Simulation summary

Compound & Symmetry & Case & observed & Functional & Remark & Result \\
\hline
Rb2ScSbSe4 & R-3m & - & - & r²SCAN, harmonic & - & softest optical mode frequency at the Γ point (r2SCAN, negative for an unstable mode) 33 cm⁻¹; max. phonon frequency at q = 0 (r2SCAN, without NAC) 267 cm⁻¹; lowest phonon frequency at cell-doubling wave vectors from r2SCAN (negative values denote imaginary modes) 21 cm⁻¹; r²SCAN minimum phonon frequency (negative if imaginary, otherwise set to 0) 0 cm⁻¹; highest frequency in the r²SCAN phonon dispersion 275 cm⁻¹; r2SCAN phonon frequency averaged over all modes 113 cm⁻¹ \\
Ga$_{4}$Sn$_{5}$O$_{16}$ & #12 & no spin & - & r²SCAN+rVV10 & - & mean atomic volume 11.6 Å³ per atom \\
Ti7MnAl24 & P4/mmm & double counting: fixed, bands: r2scan, kelvin: 600 & - & r²SCAN+DMFT at 600 K with a fixed double counting & - & minimum of the magnetic-ion character at the VBM and at the CBM (DMFT, 0 if gapless or if the gap is set by a wide band) 0.00 % \\
Lu$_{3}$Mn$_{2}$Si$_{3}$ & #63 & - & - & DFT (r2SCAN) & - & bulk modulus B$_{0}$ 94 GPa \\
Lu2ZrO5 & P-1 & no spin & - & DFT (r2SCAN) & - & theoretical band-gap energy 4.28 eV \\
Fe$_{3}$Rh$_{7}$O$_{15}$ & #193 & - & - & r²SCAN+U & - & E$_{form}$ -1.08 eV per atom \\
VS & #59 & - & - & DFT (r2SCAN) & - & bulk modulus B$_{0}$ 91 GPa \\
ZrV2S5 & P-1 & - & - & r²SCAN+rVV10 & the magnetic order is undecided & magnetization M 0.50 μ_B/atom \\
Sb$_{2}$Se$_{2}$S & #166 & - & - & r²SCAN+rVV10 & - & ΔE$_{vac}$ across an isolated layer 0.00 eV \\
Ca$_{2}$RuO$_{5}$ & #15 & - & - & DFT (r2SCAN) & - & density ρ 4.25 g cm⁻³; energy relative to competing phases 72 meV/atom; cohesive energy E$_{c}$ 5.23 eV per atom; density of states at the Fermi energy 0.14 per eV per atom \\
InSb & #166 & - & InSb (F-43m): density = 5.77 g/cm³ (300 K); InSb (zincblende, F-43m): cohesive energy = 538 kJ/mol, or 2.79 eV per atom (298 K, atomization enthalpy from thermochemical data) & r²SCAN+rVV10 & - & density ρ 5.61 g cm⁻³; energy relative to competing phases 67 meV/atom; cohesive energy E$_{c}$ 2.86 eV per atom; density of states at the Fermi energy 0.00 per eV per atom \\
Au$_{3}$GaO$_{4}$ & #5 & - & - & DFT (r2SCAN) & - & energy relative to competing phases 85 meV/atom \\